Simulation summary

hydroxylated (101) face of α-cristobalite SiO2 with 4.9 OH nm⁻² present as single silanols, band of the Al-O stretch of O bonded to two Al and C (mixed with the rock of CH3 bonded to C; skeletal bend at Al bonded to C and three O; one mode per cell) at the reacting site after the step O-SiMe3* + [AlMe2(OiPr)]2 → O-Al2Me3(OiPr)2* + SiMe4 (earlier: SiMe3(NMe2) binds at O-H and loses NMe2 as HNMe2), 1.6 nm² cell by DFT-PBEsol (remark: not checked against measurements; the product may have lower forms) → out-of-plane IR intensity per cell 0.3 km/mol